First-principles data

Within MACE-MPA-0 (machine-learned potential), monoclinic Mg3LaY2Zn6In3 (space group No. 5) is found to have a transverse elastic wave velocity in the polycrystal of 2.359 km/s and a Debye temperature (elastic) of 279.9 K.
Within vdW-DF, an ultrathin sheet of rhombohedral ordered In0.875Ga0.125Se (space group No. 160) (thickness of 2 layers) is found to have a cleavage energy of 0.24 J m-2.
Within r2SCAN+D3(BJ), a sheet of ScSbSe2Te (space group Cm) (2 layers) (remark: doubtful) is found to have an E_vac − E_CBM of 3.77 eV.
cubic Mn4Co5Cu3Al4 (space group No. 215) was studied in GGA-PBEsol, where its electronic DOS in a window of about ±0.4 eV centered on the Fermi energy equals 0.658 states/eV per atom, its spin polarization ratio near the Fermi energy equals 2.53 %, its maximum atom-resolved spin moment equals 2.950 μB and its alloy formation enthalpy from the Fm-3m parent compounds MnCo2Al and MnCu2Al equals 38.57 meV atom⁻¹.
Within OFR2, a neutral Se vacancy (5-fold site) in Sr3La3ScSe8 (space group R-3m) (30-atom cell) is found to have an electronic DOS in a window of about ±0.4 eV centered on the Fermi energy of 0.483 states/eV per atom.
Within r²SCAN, Br substituting for P in zinc-blende GaP (space group F-43m) (1 in 16) is found to have a unit cell dimension a of 5.489 angstrom, a mean distance between the dopant and its 4 nearest neighbours of 2.759 angstrom and a relative change in volume per atom of 2.077 %.
Within DFT-LDA, monoclinic ordered Ba0.5Sr0.5AgSbSe3 (space group No. 6) is found to have a hole eff. mass (directional harmonic avg.) of 0.810 m0.
tetragonal Cu2SiSe4 (space group No. 121) was studied in HSE, where its electronic DOS in a window of about ±0.4 eV centered on the Fermi energy equals 0.593 states/eV per atom.
A carbon-for-phosphorus substitution (C(P)) in tetragonal ordered In0.5Al0.5P0.5As0.5 (space group No. 115) (sublattice concentration 1/8) was studied in DFT-LDA, where its calculated largest energy gap near the Fermi level equals 0.881 eV and its calculated energy gap between occupied and unoccupied states equals 0.000 eV.
Within r²SCAN, neutral antisite sulfur on the chlorine sublattice (S(Cl)) (next to 2 Gd) in monoclinic Gd2SCl4 (space group No. 15) (28-site supercell, all Δμ = 0 relative to the elemental phases) (remark: doubtful: it includes the strain energy of another functional's geometry) is found to have a defect formation energy of 2.75 eV.
Within r²SCAN, a copper-for-platinum substitution (Cu(Pt)) (site 2 of 3) in tetragonal Sr2Pt4Zn3Al (space group No. 115) (with 5% copper) is found to have an electronic DOS in a window of about ±0.4 eV centered on the Fermi energy of 0.338 states/eV per atom.
Within GGA-PBEsol, a silicon-for-carbon substitution (Si(C)) in monoclinic LiCO2 (space group No. 14) (with 25% silicon) (remark: doubtful) is found to have a unit cell dimension a of 3.742 angstrom, a b-axis length of 4.987 angstrom, a length of lattice vector c of 10.08 angstrom and a relative change in volume per atom of 1.951 %.
Within r2SCAN+D3(BJ), a neutral native potassium interstitial (K(i)) in trigonal KRuTeO6 (space group No. 149) (27-site supercell, all Δμ = 0 relative to the elemental phases) (remark: not the ground state; doubtful: it includes the strain energy of another functional's geometry) is found to have a defect formation energy of -3.20 eV.
monoclinic ordered Ta0.5Nb0.5Mo0.5W0.5Se4 (space group No. 6) was studied in HSE06+D3(BJ) (remark: doubtful: it includes the strain energy of another functional's geometry), where its alloy formation enthalpy from the Pm parent compounds Nb2MoWSe8 and Ta2MoWSe8 equals -2.572 meV atom⁻¹.
Within WC, a copper-for-vanadium substitution (Cu(V)) in scheelite-type ScVO4 (space group No. 88) (sublattice concentration 1/10) is found to have a total magnetization of the cell of 2 μB and a maximum atom-resolved spin moment of 0.344 μB.
A cadmium-for-copper substitution (Cd(Cu)) in tetragonal RbCuO (space group No. 139) (sublattice concentration 1/12) was studied in r²SCAN, where its unit cell dimension a equals 9.593 angstrom, its length of lattice vector c equals 5.810 angstrom, its mean distance between the dopant and its 2 nearest neighbours equals 2.178 angstrom and its relative change in volume per atom equals 2.246 %.
orthorhombic RbNa2Bi(0 1 0) (space group No. 59) (film thickness 10.8 Å) was studied in r²SCAN, where its calculated smallest direct gap equals 0.497 eV.
orthorhombic W5Ta2Mo2 (space group No. 71) was studied in EAM (force field), where its mean atomic volume equals 16.2 Å^3/atom.
A neutral N vacancy (next to 2 Ca, 3 Hf and 1 Sc) in CaScHf2N4 (space group Imma) (32-atom cell) was studied in HSE, where its electronic DOS in a window of about ±0.4 eV centered on the Fermi energy equals 0.161 states/eV per atom.
orthorhombic TaRh(0 0 1) (space group No. 51) (film thickness 14.3 Å) was studied in HSE, where its calculated bandgap equals 0.00 eV. Experiment gives bulk TaRh (phase not stated) a band gap of 0 eV (a metal, no gap).
orthorhombic HfV2Mo3Si3 (space group No. 38) was studied in GGA-PBEsol, where its formation energy equals -0.48 eV/atom.
Within GGA-PBEsol, monoclinic WIr3Co2(1 1 0) (space group No. 12) (film thickness 7.6 Å) is found to have a surface formation energy of 3.32 J m-2.
wolframite-type ZnMoO4(0 0 1) (film thickness 9.7 Å) was studied in PBEsol+U (remark: doubtful: it includes the strain energy of another functional's geometry), where its surface formation energy equals 0.78 J m-2.
A neutral In-on-As antisite (site 3 of 5) in In4GaAs5 (space group Cm) (30-atom cell) was studied in PBEsol+D3(BJ), where its calculated energy gap between occupied and unoccupied states equals 0.000 eV.